First-principles data

PBEsol run on Ni in Fm-3m, Cu on Ni's site finished: solute local moment = 0.0 μ_B, defect-induced change in total magnetic moment = -1.1 μ_B
PBEsol run on α-cobalt, substitutional titanium dopant finished: solute local moment = -0.5 μ_B, defect-induced change in total magnetic moment = -4.7 μ_B
r2SCAN run on fcc iridium, substitutional chromium dopant finished: solute local moment = 2.2 μ_B, defect-induced change in total magnetic moment = 1.1 μ_B
PBEsol run on Ag in Fm-3m, Mo on Ag's site finished: solute local moment = 2.0 μ_B, defect-induced change in total magnetic moment = 2.7 μ_B
RPBE run on bcc iron, substitutional sulfur dopant finished: solute local moment = 0.1 μ_B, defect-induced change in total magnetic moment = -0.2 μ_B
PBEsol run on copper in Fm-3m, defect pair of a substitutional cobalt dopant and a monovacancy, at the energy minimum of the migration path finished: solute local moment = 1.0 μ_B, defect-induced change in total magnetic moment = 1.0 μ_B
r2SCAN run on aluminum in Fm-3m, substitutional vanadium dopant finished: solute local moment = 1.7 μ_B, defect-induced change in total magnetic moment = 2.1 μ_B
r2SCAN run on gold in Fm-3m, substitutional iron dopant (remark: a doubtful electronic state) finished: solute local moment = 3.3 μ_B, defect-induced change in total magnetic moment = 3.2 μ_B